Simulation summary

According to B3LYP, BaV2O6·H2O (P212121) (remark: it relaxed far from the starting structure) has a calculated E_g (direct) of 5.12 eV.